Within r2SCAN+rVV10, Tl$_2$TiO$_3$ [Pnma] is found to have a theoretical least direct gap of 2.47 eV.